{"compound": "TiMnRhGe (titanium manganese rhodium germanide)", "space_group": "F-43m", "system": "-1.6% biaxial strain in the (001) plane", "method": "LDA", "remark": "without LO-TO splitting", "highest phonon wavenumber at q = 0 (without LO–TO splitting) [cm-1]": 284}
{"compound": "WC-type ZrSe", "method": "HSE06", "remark": "without LO-TO splitting", "highest phonon wavenumber at q = 0 (without LO–TO splitting) [cm-1]": 245}
{"compound": "HfMoGe (hafnium molybdenum germanide)", "space_group": "Pnma", "system": "-1% biaxial strain in the (010) plane", "method": "SevenNet-0 (machine-learned potential)", "remark": "without LO-TO splitting", "highest phonon wavenumber at q = 0 (without LO–TO splitting) [cm-1]": 241}
{"compound": "YSc2Al3N6 (yttrium scandium aluminum nitride)", "space_group": "P-3m1", "method": "PET-OMat-S (machine-learned potential)", "remark": "without LO-TO splitting", "highest phonon wavenumber at q = 0 (without LO–TO splitting) [cm-1]": 694}
{"compound": "As1 Cu1 F1 Sr1", "space_group": "P4/nmm", "system": "+2.25% shear strain between [100] and [001]", "method": "HSE06", "remark": "without LO-TO splitting", "highest phonon wavenumber at q = 0 (without LO–TO splitting) [cm-1]": 284}
{"compound": "F2 I1 K1", "space_group": "P63/mmc", "method": "HSEsol", "remark": "without LO-TO splitting", "highest phonon wavenumber at q = 0 (without LO–TO splitting) [cm-1]": 489}
{"compound": "Pt2CuSi (platinum copper silicide)", "space_group": "P4/mmm", "method": "MACE-MPA-0 (machine-learned potential)", "remark": "without LO-TO splitting", "highest phonon wavenumber at q = 0 (without LO–TO splitting) [cm-1]": 264}
{"compound": "Na2ThSb2 (sodium thorium antimonide)", "space_group": "P-3m1", "method": "r2SCAN", "remark": "without LO-TO splitting", "highest phonon wavenumber at q = 0 (without LO–TO splitting) [cm-1]": 177}
{"compound": "Ge4 Si1 Sn5", "space_group": "R3m", "method": "r2SCAN", "remark": "without LO-TO splitting", "highest phonon wavenumber at q = 0 (without LO–TO splitting) [cm-1]": 337}
{"compound": "delta′-niobium(III) nitride", "system": "-0.75% uniaxial strain along [1-100]", "method": "CHGNet 0.3.0 (machine-learned potential)", "remark": "without LO-TO splitting", "highest phonon wavenumber at q = 0 (without LO–TO splitting) [cm-1]": 380}
{"compound": "TiMo2Al9", "space_group": "Fmmm", "method": "PET-OMat-S (machine-learned potential)", "remark": "without LO-TO splitting", "highest phonon wavenumber at q = 0 (without LO–TO splitting) [cm-1]": 400}
{"compound": "anti-NiAs-type rhodium monoboride", "method": "PET-OMAD-S (machine-learned potential)", "remark": "without LO-TO splitting", "highest phonon wavenumber at q = 0 (without LO–TO splitting) [cm-1]": 572}
{"compound": "BaCaCdS3 (barium calcium cadmium sulfide)", "space_group": "Cmcm", "method": "r2SCAN", "remark": "without LO-TO splitting", "highest phonon wavenumber at q = 0 (without LO–TO splitting) [cm-1]": 308}
{"compound": "Zn4SeS2Te", "space_group": "Cm", "system": "+3.6% uniaxial strain along [100]", "method": "PET-OMat-S (machine-learned potential)", "remark": "without LO-TO splitting", "highest phonon wavenumber at q = 0 (without LO–TO splitting) [cm-1]": 266}
{"compound": "Ba3 Hf1 O9 Ti1 Zr1", "space_group": "P3m1", "system": "+2% biaxial strain in the (0001) plane", "method": "PBEsol", "remark": "without LO-TO splitting", "highest phonon wavenumber at q = 0 (without LO–TO splitting) [cm-1]": 754}
{"compound": "Ca2In3Sn intermetallic", "space_group": "Cm", "method": "PET-OMAD-S (machine-learned potential)", "remark": "without LO-TO splitting", "highest phonon wavenumber at q = 0 (without LO–TO splitting) [cm-1]": 181}
{"compound": "Br6 Ge1 K2 Pb1", "space_group": "R3", "method": "LDA", "remark": "doubtful: it relaxed to a cell whose proportions differ from the given one's by over 8%; without LO-TO splitting", "highest phonon wavenumber at q = 0 (without LO–TO splitting) [cm-1]": 159}
{"compound": "Sc2HfN2", "space_group": "R-3m", "method": "LDA", "remark": "without LO-TO splitting", "highest phonon wavenumber at q = 0 (without LO–TO splitting) [cm-1]": 547}
{"compound": "rutile titanium(IV) oxide", "method": "PBEsol", "remark": "without LO-TO splitting", "highest phonon wavenumber at q = 0 (without LO–TO splitting) [cm-1]": 795, "experimental value": "highest zone-centre phonon = 826 cm⁻¹ (rutile, B2g, highest Raman-active mode)"}
{"compound": "PdCuSn2", "space_group": "Fm-3m", "method": "LDA", "remark": "without LO-TO splitting", "highest phonon wavenumber at q = 0 (without LO–TO splitting) [cm-1]": 116}
{"compound": "HfZr4 intermetallic", "space_group": "Immm", "system": "-1% biaxial strain in the (010) plane", "method": "PBEsol", "remark": "without LO-TO splitting", "highest phonon wavenumber at q = 0 (without LO–TO splitting) [cm-1]": 171}
{"compound": "HfTiC2 (hafnium titanium carbide)", "space_group": "Pmmn", "method": "HSE06", "remark": "without LO-TO splitting", "highest phonon wavenumber at q = 0 (without LO–TO splitting) [cm-1]": 706}
{"compound": "Zr5NbAu2 intermetallic", "space_group": "P-4m2", "method": "PBEsol", "remark": "without LO-TO splitting", "highest phonon wavenumber at q = 0 (without LO–TO splitting) [cm-1]": 258}
{"compound": "Br5 Cl1 Cs2 Ru1", "space_group": "I4mm", "method": "PBEsol", "remark": "without LO-TO splitting", "highest phonon wavenumber at q = 0 (without LO–TO splitting) [cm-1]": 300}
{"compound": "zinc aluminum sulfide", "space_group": "R-3m", "method": "r2SCAN+D3(BJ)", "remark": "without LO-TO splitting", "highest phonon wavenumber at q = 0 (without LO–TO splitting) [cm-1]": 598}
{"compound": "H1 K1 Rb2 Te1", "space_group": "P4/mmm", "system": "+2% uniaxial strain along [100]", "method": "PBEsol", "remark": "without LO-TO splitting", "highest phonon wavenumber at q = 0 (without LO–TO splitting) [cm-1]": 695}
{"compound": "CaAcGaO4", "space_group": "I4mm", "system": "on the lattice of SrAcGaO4", "method": "r2SCAN+D3(BJ)", "remark": "without LO-TO splitting", "highest phonon wavenumber at q = 0 (without LO–TO splitting) [cm-1]": 622}
{"compound": "CsClF2", "space_group": "R-3m", "method": "PBEsol", "remark": "without LO-TO splitting", "highest phonon wavenumber at q = 0 (without LO–TO splitting) [cm-1]": 454}
{"compound": "PbGe4C", "space_group": "P3m1", "system": "on the lattice of SnGe4C", "method": "r2SCAN", "remark": "without LO-TO splitting", "highest phonon wavenumber at q = 0 (without LO–TO splitting) [cm-1]": 615}
{"compound": "SrZnCuGe2", "space_group": "I-4m2", "method": "PET-OMAD-S (machine-learned potential)", "remark": "without LO-TO splitting", "highest phonon wavenumber at q = 0 (without LO–TO splitting) [cm-1]": 224}
{"compound": "KIrSe2", "space_group": "R3m", "method": "PBEsol", "remark": "without LO-TO splitting", "highest phonon wavenumber at q = 0 (without LO–TO splitting) [cm-1]": 220}
{"compound": "Cl2 Na4 O1", "space_group": "I4/mmm", "method": "N12", "remark": "without LO-TO splitting", "highest phonon wavenumber at q = 0 (without LO–TO splitting) [cm-1]": 440}